Calculated properties

| Compound | Case | Theory | Remark | Result |
|---|---|---|---|---|
| amorphous InZnO_x (In/Zn = 2/1) | O atom (bonded to 2 In and 1 Zn; to 2 In and 2 Zn without the defect; 3.08 Å from the defect) at an O vacancy (charge +2; the missing O was bonded to 3 In and 1 Zn; nearest metals In at 2.3 Å, In at 2.3 Å, In at 2.6 Å, Zn at 2.7 Å and In at 3.3 Å) | DFT (r2SCAN) | such values missed their lab check; a learned potential made the glass; includes a lasting rearrangement of the glass | ¹⁷O NMR quadrupolar coupling parameter C_Q 5.57 MHz; ηQ 0.84 |
| amorphous InZnO_x (In/Zn = 1/2) | O atom (neighbours Zn at 1.89 Å (which has 4 O), Zn at 1.92 Å (4 O), Zn at 2.04 Å (3 O), Zn at 2.10 Å (4 O); 2.46 Å from the defect) at an O vacancy holding one H (charge -1; as H on metal; the missing O was bonded to 4 Zn; nearest metals Zn at 1.6 Å, Zn at 1.6 Å, Zn at 1.8 Å, Zn at 2.1 Å and Zn at 3.3 Å) | DFT (r2SCAN) | such values missed their lab check; a learned potential made the glass; it may ionize in a larger cell; metals trap two of the electrons, and in HSE06 such forms are almost never as stable as charge +1 | ¹⁷O NMR quadrupolar coupling parameter C_Q -2.25 MHz; ηQ 0.43 |
| a-In–Ga–Zn–O with cation ratio In:Ga:Zn = 1:4:1 | O atom (of a hydroxyl; neighbours Ga at 1.91 Å (which has 4 O), Zn at 2.19 Å (4 O), In at 2.37 Å (6 O); H at 0.989 Å; 0.99 Å from the defect) at interstitial H (charge +1; as a hydroxyl; nearest metals Ga at 2.3 Å, Zn at 2.3 Å, Ga at 2.4 Å, Ga at 2.5 Å and In at 2.8 Å) | LAK on r²SCAN geometries | such values missed their lab check; a learned potential made the glass | ¹⁷O NMR quadrupolar coupling parameter C_Q -4.94 MHz; ηQ 0.50 |
| a-In–Ga–Zn–O with cation ratio In:Ga:Zn = 2:1:3 | O atom (bonded to 3 In and 1 Zn at 2.02 to 2.23 Å), no defects, quench #7 | DFT (r2SCAN) | such values missed their lab check; a learned potential made the glass | ¹⁷O NMR quadrupolar coupling parameter C_Q 2.13 MHz; ηQ 0.78 |
| amorphous In-Ga oxide (In:Ga = 1:2) | O atom (bonded to 3 In and 1 Ga; 3.18 Å from the defect) at an O vacancy (charge 0; the missing O was bonded to 2 Ga; nearest metals Ga at 1.6 Å, Ga at 1.7 Å, Ga at 2.6 Å, In at 3.3 Å and In at 3.5 Å) | DFT (r2SCAN) | such values missed their lab check; a learned potential made the glass | ¹⁷O NMR quadrupolar coupling parameter C_Q 1.41 MHz; ηQ 0.72 |
| low-density non-crystalline InGaZnO4 (mass density 5.24 g/cm³) | O atom (bonded to 2 In and 2 Zn; 3.53 Å from the defect) at an O vacancy with one H 2.3 Å away (charge +1; as H on metal; the missing O was bonded to 1 In, 1 Ga and 1 Zn; the metals nearest to the vacant site are In at 2.1 Å, Zn at 2.4 Å, Ga at 3.3 Å, In at 3.5 Å and Zn at 3.7 Å) | LAK on r²SCAN geometries | such values missed their lab check; a learned potential made the glass; includes a lasting rearrangement of the glass | ¹⁷O NMR quadrupolar coupling parameter C_Q -1.60 MHz |
| amorphous-phase Ga2O3 | O atom (bonded to 3 Ga; 3.18 Å from the defect) at interstitial H (charge -1; as a hydroxyl; nearest metals Ga at 2.5 Å, Ga at 2.5 Å, Ga at 2.7 Å, Ga at 3.2 Å and Ga at 3.2 Å) | HSE06 on r²SCAN geometries | such values missed their lab check; a learned potential made the glass; metals trap two of the electrons | ¹⁷O NMR quadrupolar coupling parameter C_Q 5.15 MHz |
| amorphous InGaO_x (In/Ga = 1/5) | O atom (bonded to 3 Ga; to 2 Ga without the defect; 2.30 Å from the defect) at an O vacancy holding one H (charge -1; as H on metal; the missing O was bonded to 3 Ga; nearest metals Ga at 1.6 Å, Ga at 1.8 Å, Ga at 2.5 Å, Ga at 3.4 Å and Ga at 3.6 Å) | DFT (r2SCAN) | such values missed their lab check; a learned potential made the glass; metals trap two of the electrons, and in HSE06 such forms are almost never as stable as charge +1 | ¹⁷O NMR quadrupolar coupling parameter C_Q 5.33 MHz; ηQ 0.65 |
| amorphous GaZnO_x (Ga/Zn = 1/5) | O atom (bonded to 4 Zn; 3.46 Å from the defect) at interstitial H (charge -1; as a hydroxyl; nearest metals Zn at 2.2 Å, Zn at 2.3 Å, Zn at 2.3 Å, Zn at 2.4 Å and Zn at 2.5 Å) | HSE06 on r²SCAN geometries | such values missed their lab check; a learned potential made the glass; it may ionize in a larger cell; metals trap two of the electrons, and in HSE06 such forms are almost never as stable as charge +1 | ¹⁷O NMR quadrupolar coupling parameter C_Q 4.17 MHz |
| amorphous GaZnO_x (Ga/Zn = 5/1) | O atom (bonded to 3 Ga; 3.06 Å from the defect) at an O vacancy with one H 2.4 Å away (charge -1; as H on metal; the missing O was bonded to 2 Ga and 1 Zn; the metals nearest to the vacant site are Ga at 1.5 Å, Zn at 1.7 Å, Ga at 2.1 Å, Ga at 2.6 Å and Ga at 2.9 Å) | HSE06 on r²SCAN geometries | such values missed their lab check; a learned potential made the glass; metals trap two of the electrons | ¹⁷O NMR quadrupolar coupling parameter C_Q 5.78 MHz |
| amorphous GaZnO_x (Ga/Zn = 1/1) | O atom (bonded to 1 Ga and 2 Zn; 2.19 Å from the defect) at interstitial H (charge -1; as a hydroxyl; nearest metals Zn at 2.4 Å, Zn at 2.4 Å, Zn at 2.6 Å, Zn at 2.7 Å and Zn at 3.2 Å) | HSE06 on r²SCAN geometries | such values missed their lab check; a learned potential made the glass; metals trap two of the electrons; includes a lasting rearrangement of the glass | ¹⁷O NMR quadrupolar coupling parameter C_Q 4.76 MHz |
| amorphous In-Zn oxide (In:Zn = 5:1) | O atom (bonded to 3 In; 1.79 Å from the defect) at interstitial H (charge -1; as a hydroxyl; nearest metals Zn at 2.5 Å, In at 2.6 Å, In at 2.9 Å, In at 2.9 Å and In at 3.0 Å) | HSE06 on r²SCAN geometries | such values missed their lab check; a learned potential made the glass; it may ionize in a larger cell; metals trap two of the electrons, and in HSE06 such forms are almost never as stable as charge +1 | ¹⁷O NMR quadrupolar coupling parameter C_Q 4.03 MHz |
| a-In–Ga–Zn–O with cation ratio In:Ga:Zn = 1:1:2 | O atom (bonded to 1 Ga and 2 Zn; 3.37 Å from the defect) at interstitial H (charge -1; as H on metal; nearest metals Zn at 1.6 Å, Zn at 1.9 Å, Ga at 2.5 Å, Zn at 2.6 Å and Ga at 3.0 Å) | DFT (r2SCAN) | such values missed their lab check; a learned potential made the glass; usually not the lowest form at this charge | ¹⁷O NMR quadrupolar coupling parameter C_Q 5.18 MHz; ηQ 0.17 |
| amorphous InZnO_x (In/Zn = 1/3) | O atom (bonded to 3 Zn at 1.90 to 1.96 Å), no defects, quench #6 | HSE06 on r²SCAN geometries | such values missed their lab check; a learned potential made the glass | ¹⁷O NMR quadrupolar coupling parameter C_Q -1.96 MHz |
| a-In–Ga–Zn–O with cation ratio In:Ga:Zn = 3:2:1 | O atom (bonded to 2 Ga and 1 Zn at 1.83 to 1.96 Å), no defects, quench #5 | HSE06 on r²SCAN geometries | such values missed their lab check; a learned potential made the glass | ¹⁷O NMR quadrupolar coupling parameter C_Q 4.28 MHz |
| a-In–Ga–Zn–O with cation ratio In:Ga:Zn = 10:1:1 | O atom (neighbours Ga at 1.84 Å (which has 4 O), Zn at 1.91 Å (4 O), In at 2.13 Å (5 O), In at 2.51 Å (6 O); 2.54 Å from the defect) at an O vacancy with one H 2.5 Å away (charge -1; as H on metal; the missing O was bonded to 2 In and 1 Ga; the metals nearest to the vacant site are In at 1.4 Å, Ga at 1.6 Å, In at 2.2 Å, In at 3.2 Å and In at 3.5 Å) | DFT (r2SCAN) | such values missed their lab check; a learned potential made the glass; metals trap two of the electrons, and in HSE06 such forms are almost never as stable as charge +1 | ¹⁷O NMR quadrupolar coupling parameter C_Q 4.13 MHz; ηQ 0.59 |